{"compound": "C", "space_group": "Fd-3m", "system": "Y on C's site, charge 0, spin 1/2, about Cs symmetry, nucleus: C with 3 C at 1.46 to 1.50 Å and 1 Y at 1.94 Å, with the most spin, mean of 2 alike", "method": "DFT-HSE06", "isotropic ¹³C hyperfine coupling a [MHz]": 51.4, "axial ¹³C hyperfine coupling b (A∥ = a + 2b) [MHz]": 41.4, "net spin on the atom (in its Voronoi cell) [electrons]": 0.319, "net s spin on the atom (in its PAW sphere) [electrons]": 0.014, "net p spin on the atom (in its PAW sphere) [electrons]": 0.221}
{"compound": "3C-SiC", "space_group": "F-43m", "system": "Au on Si's site, 3C polytype, charge +1, spin 1, about C1 symmetry, nucleus: C with 4 Si at 1.88 to 1.89 Å, 6.38 Å from the atom with the most spin", "method": "DD-PBE0 on HSE06 geometries", "remark": "the ground state is unsure", "isotropic ¹³C hyperfine coupling a [MHz]": 5.99, "axial ¹³C hyperfine coupling b (A∥ = a + 2b) [MHz]": 1.69, "net spin on the atom (in its Voronoi cell) [electrons]": 0.030}